Calculated properties

formula & system & functional & remark & result \\
\hline
thermal ALD of rhodium films on Rh(111) from RhCl3, with Si2H6 as the second reactant & doses: 10 Pa for 2 s then 100 Pa for 10 s, with 5 s purges & a mean-field microkinetic model on RPBE//rev-vdW-DF2 (worse than guessing on published processes) & this model missed its lab check; some by-products' volatility is assumed & lowest temperature of the ALD window (scanned from 50 to 400 °C) 200 °C; highest temperature of the ALD window (scanned from 50 to 400 °C) 225 °C \\
thermal Ru ALD on Ru(0001) using a Ru(EtCp)2/O$_{2}$/H$_{2}$ pulse sequence & doses: 10 Pa for 2 s then 100 Pa for 10 s then 100 Pa for 10 s, with 5 s purges & a mean-field microkinetic model on rev-vdW-DF2 (worse than guessing on published processes) & this model missed its lab check; the model has no sink for the precursor's carbon, so any that stays limits growth; rests on which adsorbates are assumed to crowd each other; the precursor may go on decomposing, so the real window may end far lower; the film may be impure & lowest temperature of the ALD window (scanned from 50 to 400 °C) 175 °C \\
thermal ALD of iridium films on Ir(111) from IrCl3, with Zn(C2H5)2 as the second reactant & doses: 10 Pa for 2 s then 100 Pa for 10 s, with 5 s purges & a mean-field microkinetic model on rev-vdW-DF2 (worse than guessing on published processes) & this model missed its lab check; whether it grows is reversed if a metal atom can join or leave the film with one halogen; rests on which adsorbates are assumed to crowd each other; the film may be impure; by-products leave only because the model's crowding weakens their binding; near this end, growth may be false, as a reactant would probably just condense & lowest temperature of the ALD window (scanned from 50 to 400 °C) 200 °C; highest temperature of the ALD window (scanned from 50 to 400 °C) 250 °C \\